{"compound": "interstitial fluorine just below the aluminum-terminated (100) surface of RuAl", "system": "the most weakly bound atom of an adsorbed layer of 9.8 F atoms/nm² (7 per cell), with the others left on the surface, most stable site 2.15 to 4.3 Å deep", "method": "rev-vdW-DF2", "vibrational frequency of F in the fixed host (lowest of three modes) [cm⁻¹]": 333, "vibrational frequency of F in the fixed host (middle of three modes) [cm⁻¹]": 378, "vibrational frequency of F in the fixed host (highest of three modes) [cm⁻¹]": 444}